Calculated properties

Ba1 N3 Ru1 (#63)
functional: DFT (r2SCAN)
remark: doubtful
energy relative to the Pmc21 structure: -31.21 meV/atom

Lu1 Sc1 Se4 Tl2 (#10)
functional: DFT (r2SCAN)
theoretical band gap: 1.02 eV

tetragonal strontium molybdate(IV)
functional: hybrid DFT (HSE06)
density of states within about 0.4 eV of the Fermi level: 0.274 states/eV per atom

Co6 Ge3 Si1 (#8), -3.6% uniaxial strain parallel to [001]
functional: DFT (r2SCAN)
lattice constant a: 11.66 Å
lattice constant b: 3.868 Å
lattice constant c: 6.390 Å
density: 8.284 g/cm³
mean distance to the nearest neighbour: 2.260 Å
shortest distance from Si to its first shell of neighbours: 2.208 Å